DFT results

[r2SCAN+rVV10] vitreous HfSiO4, reaction Hf-O + H2O → Hf-OH + H-O of one molecule with one Hf-O bond, at one 2.1 Å bond picked for a low transition state, with the attacked Hf bonded to 5 O, and the leaving O to 3 Hf at angles of 97° and 108° to the bond, in the product (remark: a learned potential made the glass; the attacked bond doesn't fully break): d(Hf–O) between the attacked and leaving atoms = 2.60 angstrom, d(Hf–O) between the attacked atom and the O from the molecule = 1.98 angstrom, distance between the attacking molecule's oxygen and the transferring hydrogen = 1.65 angstrom, interatomic distance between the departing O and the migrating H = 1.00 angstrom
[r2SCAN+rVV10] amorphous Hf2Si2O5N2, reaction Hf-O + HF → Hf-F + H-O of one molecule with one Hf-O bond, at one 2.23 Å bond picked as typical, with the attacked Hf bonded to 3 O and 2 N, and the leaving O to 1 Si and 2 Hf at angles of 117° and 129° to the bond, in the product (remark: a learned potential made the glass; other bonds change too; the molecule falls apart with no barrier): d(Hf–O) between the attacked and leaving atoms = 3.35 angstrom, d(Hf–F) between the attacked atom and the F from the molecule = 2.03 angstrom, distance between the attacking molecule's fluorine and the transferring hydrogen = 3.27 angstrom, interatomic distance between the departing O and the migrating H = 1.04 angstrom
[r2SCAN+rVV10] amorphous HfO2, reaction Hf-O + CH3OH → Hf-OCH3 + H-O of one molecule with one Hf-O bond, at one 2.2 Å bond picked as typical, with the attacked Hf bonded to 8 O, and the leaving O to 3 Hf at angles of 103° and 144° to the bond, in the product (remark: a learned potential made the glass; other bonds change too; the attacked bond doesn't fully break): d(Hf–O) between the attacked and leaving atoms = 2.37 angstrom, d(Hf–O) between the attacked atom and the O from the molecule = 2.18 angstrom, distance between the attacking molecule's oxygen and the transferring hydrogen = 3.35 angstrom, interatomic distance between the departing O and the migrating H = 0.98 angstrom
[r2SCAN+rVV10] vitreous HfAl2O5, reaction Hf-O + HF → Hf-F + H-O of one molecule with one Hf-O bond, at one 2.29 Å bond picked as typical, with the attacked Hf bonded to 7 O, and the leaving O to 3 Hf at angles of 94° and 103° to the bond, in the product (remark: a learned potential made the glass; other bonds change too; the molecule falls apart with no barrier): d(Hf–O) between the attacked and leaving atoms = 3.31 angstrom, d(Hf–F) between the attacked atom and the F from the molecule = 2.33 angstrom, distance between the attacking molecule's fluorine and the transferring hydrogen = 3.33 angstrom, interatomic distance between the departing O and the migrating H = 0.98 angstrom